Computed values

Within MACE-MPA-0 (machine-learned potential), GeSiO$_4$ [C2, monoclinic] (-3.6% (001) biaxial strain) is found to have an energy relative to the unstrained cell of 9.251 meV/atom and a mean in-plane stress, positive in tension of -2.645 GPa. Within EAM (force field), Fe5Ni [Cmmm] (+4.5% shear strain between [100] and [010]) is found to have an energy relative to the unstrained cell of 1.533 meV/atom and a shear stress of 0.991 GPa. Within PBE+D3(BJ), zinc blende GaSb (+3% [001] uniaxial strain, lateral dimensions fixed) is found to have an energy relative to the unstrained cell of 6.240 meV/atom and a uniaxial stress, positive in tension of 2.283 GPa. Within SevenNet-0 (machine-learned potential), Hf$_3$TiN$_4$ [Pm$\bar{3}$m, cubic] (-1% (111) biaxial strain) is found to have an energy relative to the unstrained cell of 2.085 meV/atom and a mean in-plane stress, positive in tension of -2.981 GPa.